DFT results

- LaNd6BiO12 (space group R-3), (0001)-oriented surface: band alignment in G0W0 (on r²SCAN's bands) (remark: about 0.7 eV more on a face of like energy; 4f levels left out) ionisation energy of the most stable surface (G₀W₀) 4.09 eV, electron affinity χ at the G_0W_0 level -0.47 eV
- Rb2CaSnO4 (space group Pbcm), (001)-oriented surface: band alignment in G0W0 (on r²SCAN's bands) ionisation energy of the most stable surface (G₀W₀) 2.84 eV, electron affinity χ at the G_0W_0 level -2.21 eV
- MgCO3 (space group Cmcm), (100) surface: band alignment in G0W0 (on r²SCAN's bands) (remark: about 0.7 eV more on a face of like energy) ionisation energy of the most stable surface (G₀W₀) 8.56 eV, G0W0 electron affinity of the most stable surface 0.15 eV
- Lu2BiInS6 (space group C2/m), (001)-oriented surface: band alignment in G0W0 (on r²SCAN's bands) ionisation energy of the most stable surface (G₀W₀) 7.50 eV, electron affinity χ at the G_0W_0 level 4.65 eV
- TiSi7C8 (space group F-43m), (110)-oriented surface: band alignment in G0W0 (on r²SCAN's bands) (remark: from the mean of two faces 0.9 eV apart) ionisation energy of the most stable surface (G₀W₀) 6.66 eV, electron affinity χ at the G_0W_0 level 3.91 eV
- KNaBaO2 (space group P21/m), (001)-oriented surface: band alignment in G0W0 (on r²SCAN's bands) ionisation energy of the most stable surface (G₀W₀) 3.52 eV, electron affinity χ at the G_0W_0 level -1.19 eV
- Y2SiO5 (YSO) (space group P21/c), (100)-oriented surface: G0W0 from r²SCAN, with the vacuum from r²SCAN (remark: about 0.6 eV more on a face of like energy) ionisation energy of the most stable surface (G₀W₀) 7.73 eV, G0W0 electron affinity of the most stable surface 0.19 eV
- Ba6CaZr(BO3)6 (space group R-3), (11-20)-oriented surface: band alignment in G0W0 (on r²SCAN's bands) (remark: about 1.6 eV more on a face of like energy) ionisation energy of the most stable surface (G₀W₀) 5.58 eV, G0W0 electron affinity of the most stable surface -1.55 eV
- Lu3O3(OH)Se (space group R-3m), (0001) surface: band alignment in G0W0 (on r²SCAN's bands) ionisation energy of the most stable surface (G₀W₀) 3.35 eV, electron affinity χ at the G_0W_0 level -0.31 eV
- Ba3P6O6N8 (space group P-3), (10-10)-oriented surface: band alignment in G0W0 (on r²SCAN's bands) (remark: about 1.9 eV less on a face of like energy) ionisation energy of the most stable surface (G₀W₀) 6.59 eV, G0W0 electron affinity of the most stable surface -0.44 eV
- La2O2(CN2) (lanthanum dioxymonocyanamide) (space group P-3m1), (10-11)-oriented surface: band alignment in G0W0 (on r²SCAN's bands) ionisation energy of the most stable surface (G₀W₀) 6.57 eV, G0W0 electron affinity of the most stable surface 0.86 eV
- Y3O3(OH)Se (space group R-3m), (0001)-oriented surface: band alignment in G0W0 (on r²SCAN's bands) ionisation energy of the most stable surface (G₀W₀) 3.47 eV, electron affinity χ at the G_0W_0 level -0.51 eV
- Ba7Zr(BO3)6 (space group R-3), (10-11)-oriented surface: band alignment in G0W0 (on r²SCAN's bands) (remark: from the mean of two faces 1.6 eV apart; about 1.2 eV less on a face of like energy) ionisation energy of the most stable surface (G₀W₀) 6.66 eV, G0W0 electron affinity of the most stable surface -0.27 eV
- BiAlO3 (space group R-3), (0001)-oriented surface: band alignment in G0W0 (on r²SCAN's bands) ionisation energy of the most stable surface (G₀W₀) 5.83 eV, electron affinity χ at the G_0W_0 level 0.99 eV
- Ba2HfO4 (space group I4/mmm), (001)-oriented surface: band alignment in G0W0 (on r²SCAN's bands) ionisation energy of the most stable surface (G₀W₀) 5.10 eV, electron affinity χ at the G_0W_0 level -0.23 eV
- Ca3Hf2O7 (space group Cmc21), (100) surface: G0W0 from r²SCAN, with the vacuum from r²SCAN ionisation energy of the most stable surface (G₀W₀) 6.31 eV, G0W0 electron affinity of the most stable surface -0.71 eV